{"formula": "4H-SiC", "sg": "P63mc", "case": "Y on C's site, on the 2a site with 4 Si neighbours at a mean 1.89 Å, in the growth that favours it most, with chemical potentials relative to the elements of -1.62 eV for Y and -0.4 eV for C", "xc": "r2SCAN with HSE06 band edges", "remark": "not converged with the cell's size; an unsure finite-size correction; not checked against measurements", "formation energy with Fermi level at valence band top (charge +4) [eV]": 5.47, "formation energy with Fermi level at valence band top (charge +3) [eV]": 6.10}
{"formula": "amorphous-phase Ga2O3", "case": "Ga atom (neighbours O at 1.82, 1.83 and 1.83 Å; nearest metal Ga at 2.61 Å; 4.83 Å from the defect) with the most spin in its sphere at an O vacancy holding one H (charge 0; as H on metal; the missing O was bonded to 3 Ga; nearest metals Ga at 1.7 Å, Ga at 1.8 Å, Ga at 2.4 Å, Ga at 3.0 Å and Ga at 3.2 Å)", "xc": "LAK on r2SCAN geometries", "remark": "not checked against measurements; a learned potential made the glass; the isotropic part lacks core polarization; this form is never the stable one in HSE06", "isotropic ⁶⁹Ga hyperfine coupling [MHz]": 1141, "principal ⁶⁹Ga hyperfine value (smallest in size) [MHz]": 1072, "principal ⁶⁹Ga hyperfine value (middle in size) [MHz]": 1074, "principal ⁶⁹Ga hyperfine value (largest in size) [MHz]": 1277}